According to HSE06, KGaBr4 (potassium tetrabromogallate) in I41/a, no. 88 has a computed bandgap energy of 4.37 eV.
According to HSE06, Cd2PI in Pmc21, no. 26 has a computed bandgap energy of 2.15 eV.